LAK run on Ti in place of Hf in a stack of (010) monoclinic HfO2 between (001) TiN electrodes, monoclinic HfO2 region, 3.3 Å away from the last atomic plane of the electrode at interface 1, bonded to 7×O, 9.4×10¹³ cm⁻² (remark: one site in one model; includes another atom's leaving its site; includes a wider rearrangement of the stack; not checked against measurements) finished: formation energy at the electrode's Fermi level (against hcp Ti and hcp Hf) = 0.87 eV
r2SCAN run on oxygen vacancy in a stack of a-ZrO2 between two TiN(001) electrodes, in a-ZrO2, 6.0 Å from the outermost atomic plane of the electrode at interface 1, coordinated by 3 Zr, 8.6×10¹³ cm⁻² (remark: one site in one model; only metastable here; includes a wider rearrangement of the stack; a lone defect's would differ; not checked against measurements) finished: formation energy at the metal gate Fermi level, chemical potential from O2 molecules = 4.99 eV, O scavenging energy, site to electrode interstitial (negative if favorable) = 6.61 eV, gettering energy of this site's O at pre-existing N vacancies in the electrode (negative = favorable) = 0.37 eV
HSE06 run on N_O in the W(110)/a-HfO2/W(110) stack, d = 1.1 Å from the electrode's outermost plane, interface 1, 1 Hf + 3 W coordination, 8.8×10¹³ cm^-2 (remark: one site in one model; not checked against measurements) finished: E_f(EF,electrode) relative to molecular N2 and molecular O2 = 1.73 eV
PBEsol run on substitutional La on the Ti site in the TiN(111)/orthorhombic Hf0.5Zr0.5O2/TiN(111) stack with 5.6 extra O atoms per nm², electrode termination layer at interface 1, bonded to 3 N and 3 O atoms, sheet density 6.3×10¹³/cm² (remark: one site in one model; not checked against measurements) finished: formation energy for an electron chemical potential equal to the electrode Fermi level, using double-hcp La and hcp Ti as elemental references = 2.04 eV
HSE06 run on Al_Hf in the TaN(001)/a-HfO2/TaN(001) stack, d = 2.4 Å from the electrode's outermost plane, interface 1, 1 N + 6 O coordination, 8.0×10¹³ cm^-2 (remark: one site in one model; includes another atom's leaving its site; includes a wider rearrangement of the stack; a hybrid's energy for a metal is a doubtful reference; not checked against measurements) finished: E_f at the electrode Fermi level, relative to fcc Al and hcp Hf = 0.42 eV
HSE06 run on interstitial O in a heterostructure of monoclinic HfO2(001) between Ti3AlC(001) electrodes, in monoclinic HfO2, 7.6 Å from the outermost electrode plane at interface 1, 7.5×10¹³ cm⁻² (remark: one site in one model; the defect moves or rebonds away from this site; a lone defect's would differ; run without spin; only one void was searched; not checked against measurements) finished: formation energy at the metal gate Fermi level, chemical potential from O2 molecules = -4.71 eV
PBEsol run on H_i in the Ru(0001)/a-SiO2/Ru(0001) stack with 1.1 excess O per nm², depth in electrode 3.2 Å (from interface 2), sheet density 10.5×10¹³ cm⁻² (remark: one site in one model; not checked against measurements) finished: formation energy at the metal gate Fermi level, chemical potential from H2 molecules = 0.08 eV